Simulation summary

pristine NiAl(110), surface Ni atom (bonded to 6 Al and 3 Ni, and to S of the adsorbate; 0.2 Å below the adsorbate-free surface's top heavy atom; one of 2 alike) beside reacted SF4 (split into S (on Al and Ni), 2 × F (on Al and Ni) and 2 × F (on Al)), surface coverage 1.08 nm⁻² by r²SCAN ΔSCF on r²SCAN+rVV10 geometries (remark: its lab check passed, but had no case like this; other products may be lower) → E_B(Ni 2p3/2) (E_F = 0, calibrated to one experimental line) 852.66 eV, Ni 2p3/2 core-level shift with respect to the substrate line -0.21 eV, initial-state contribution to the Ni 2p3/2 core-level shift relative to the substrate peak -0.30 eV, Ni 2p3/2 final-state shift vs. the substrate line 0.09 eV
pristine (010) facet of Pnma NiSi (smallest lattice constant b), surface Ni atom (bonded to 4 Si, and to S of the adsorbate; level with the adsorbate-free surface's top heavy atom) beside adsorbed atomic S, surface coverage 0.89 nm⁻² by r²SCAN ΔSCF on r²SCAN+rVV10 geometries (remark: its lab check passed, but had no case like this; the thin slab distorts; the surface is metastable, as it has a lower form; its calibration, in a metal, may not carry over; a bond of the surface opens) → E_B(Ni 2p3/2) (E_F = 0, calibrated to one experimental line) 853.00 eV